DFT results

Calculations on the gas-phase dissociation Al(hfac) → Al + hfac (hfac: hexafluoroacetylacetonato) with ωB97M-V//ωB97X-D3(BJ) (remark: not checked against measurements) yield a D_0 of 5.34 eV. With CCSD(T)//ωB97X-D3(BJ), we obtain for gaseous BCl2(OiPr) (name: dichloro(isopropoxy)borane) (remark: not checked against measurements; the ion is at best metastable) a negative-ion vertical detachment energy of 1.21 eV.